At the r2SCAN+rVV10 level, the band of the Mo-O stretch of O bonded to Mo (one mode per cell) at the reacting site before the step O-MoOCl3* + NH3 → O-MoOCl2(NH2)* + HCl (earlier: MoOCl4 binds at O-H and loses Cl as HCl) on α-cristobalite SiO2(101) with 4.9 single silanols per nm² (1.6 nm² cell) (remark: such values missed their lab check in r2SCAN+rVV10) shows a harmonic wavenumber of 1057 cm-1 and a harmonic wavenumber with D in place of H of 1057 cm-1.